Simulation summary

Compound	Case	Functional	Vertical position of N above the clean surface's outermost atoms [Å]	Distance from the nitrogen atom to its nearest ruthenium neighbor [Å]	Distance between N and its nearest N neighbour in the adsorbed layer [Å]	net Bader charge of N [e]
saddle-point configuration for an inward N hop at the Ru(101̄0) surface	N coverage 4.3 nm⁻² (3 per cell), least strongly bound atom between its lowest-energy surface and subsurface (depth ≤ 2.15 Å) sites, others stay on the surface	rev-vdW-DF2	-0.44	1.82	3.14	-0.91